When a periodically ordered alloy containing 1 Mg_Al per 8 Al lattice sites in AlN in P63mc (wurtzite structure, neutral Al7MgN8 cell of symmetry P3m1, in shear on (10-10) along [-12-10], other stresses relaxed) is calculated with RPBE (remark: not checked against measurements; earlier instabilities weren't tested), the theoretical strength in shear τ_th (first local maximum of the Cauchy stress) is 13.5 GPa, the engineering shear strain γ at the ideal shear strength is 21 % and the relative change in theoretical shear strength compared with the undoped material is -25.0 %.